Compound	Space group	Case	Method	Result
AlB4N5	I-4, tetragonal	+1.5% axial strain in the [001] direction	DFT-HSE06	calculated electronic band gap 5.19 eV
Lu2O2Cl5	Cmmm	-	DFT-r2SCAN	lowest zone-center optical phonon frequency (negative if imaginary) -54.59 cm⁻¹
LaCoPdSb2	P4/nmm, tetragonal	-	DFT-PBEsol	heat of formation -0.80 eV/atom
In3S4	Fd-3m, cubic	-	HSE12s	calculated electronic band gap 0.00 eV